Calculated properties

DFT-LDA predicts that the (001) surface of Rb2BaTa2O7 [I4/mmm] has an E$_{surf}$ of 0.2 J/m2.
DFT (r2SCAN) predicts that the (110) face of ZnRuO$_4$ [Cmmm] has an E$_{surf}$ of 1.0 J/m2.
DFT (r2SCAN) gives the (001) surface of Ac5Ir2O12 [C2/m] an E$_{surf}$ of 0.6 J/m2.
r2SCAN+rVV10 gives the (111) face of MgRu$_2$Sb [Fm$\bar{3}$m] an E$_{surf}$ of 2.2 J/m2.
DFT (r2SCAN) predicts that the (110) face of Na$_2$Se$_2$O$_7$ [P$\bar{1}$] has an E$_{surf}$ of 0.2 J/m2.
r2SCAN+U predicts that the (001) face of tetragonal strontium nickel molybdate has an E$_{surf}$ of 1.2 J/m2.
r2SCAN+rVV10 predicts that the (01$\bar{1}$) face of In$_{31}$HfTe$_{16}$S$_{32}$ [P1] has an E$_{surf}$ of 0.5 J/m2.
r2SCAN+rVV10 gives the (211) surface of Cd2Nb2O7 [Fd-3m] (remark: may be polar) an E$_{surf}$ of 1.5 J/m2.
DFT (r2SCAN) predicts that the (111) face of NaScP$_2$S$_6$ [Fdd2] has an E$_{surf}$ of 0.2 J/m2.
r2SCAN+rVV10 gives the (10$\bar{1}$1) face of Bi$_3$ScS$_6$ [R$\bar{3}$] an E$_{surf}$ of 0.5 J/m2.
r2SCAN+rVV10 predicts that the (210) face of LiCaBi [Pnma] has an E$_{surf}$ of 0.7 J/m2.
DFT (r2SCAN) predicts that the (121) surface of NdFeO3 [Pnma] has an E$_{surf}$ of 1.2 J/m2.
DFT (r2SCAN) predicts that the (11$\bar{2}$3) face of huntite-type neodymium gallium borate has an E$_{surf}$ of 1.1 J/m2.
DFT (r2SCAN) gives the (100) face of lithium gadolinium molybdate [P2/c] (remark: perhaps lowered by a distortion) an E$_{surf}$ of 0.5 J/m2.
DFT (r2SCAN) gives the (110) surface of YNiRh2B [P4/mmm] (no spin) an E$_{surf}$ of 2.3 J/m2.
r2SCAN+rVV10 gives the (011) face of ThWSi$_2$ [Pnma] an E$_{surf}$ of 2.0 J/m2.
DFT (r2SCAN) gives the (021) face of orthorhombic Y$_3$Ge$_5$ an E$_{surf}$ of 0.9 J/m2.
DFT (r2SCAN) predicts that the (001) face of CuHg$_2$InSe$_4$ [I$\bar{4}$2m] has an E$_{surf}$ of 0.2 J/m2.
DFT (r2SCAN) gives the (010) face of orthorhombic strontium stannate [Pnma] an E$_{surf}$ of 1.3 J/m2.
r2SCAN+rVV10 gives the (20-1) surface of Hf4ON [P2/m] an E$_{surf}$ of 2.3 J/m2.
r2SCAN+D4 predicts that the (010) surface of Bi2S2ICl [Pmm2] has an E$_{surf}$ of 0.2 J/m2.
DFT (r2SCAN) gives the (10$\bar{1}$0) face of xifengite (Fe$_5$Si$_3$) an E$_{surf}$ of 2.2 J/m2.
DFT (r2SCAN) predicts that the (010) face of Y$_4$Al$_4$O$_{11}$ [P1] has an E$_{surf}$ of 1.6 J/m2.
DFT (r2SCAN) predicts that the (010) face of MgZr$_8$ [Cmcm] has an E$_{surf}$ of 1.6 J/m2.
DFT (r2SCAN) predicts that the (041) face of Ir$_2$Zn$_2$B [Cmcm] has an E$_{surf}$ of 1.8 J/m2.
DFT (r2SCAN) gives the (301) face of K$_2$ZnSnSe$_4$ [I$\bar{4}$2m] (remark: may be polar) an E$_{surf}$ of 0.3 J/m2.
DFT (r2SCAN) predicts that the (0001) face of Sc$_3$Zr$_2$Si$_3$ [P6$_3$/mcm] has an E$_{surf}$ of 1.6 J/m2.
r2SCAN+rVV10 gives the (100) face of Ta$_4$N$_5$ [I4/m] an E$_{surf}$ of 2.2 J/m2.
DFT (r2SCAN) predicts that the (101) face of HfIrGe [Pnma] has an E$_{surf}$ of 1.9 J/m2.
When WC (P-6m2) is measured, the mean surface energy is 2.8 J/m². DFT (r2SCAN) predicts that the (21-30) surface of hexagonal WC [P-6m2] has an E$_{surf}$ of 4.1 J/m2.
DFT (PBEsol) gives the (102) face of HfPtZn [Pnma] an E$_{surf}$ of 1.8 J/m2.
r2SCAN+rVV10 predicts that the (010) face of holmium tritelluride [Cmcm] has an E$_{surf}$ of 0.2 J/m2.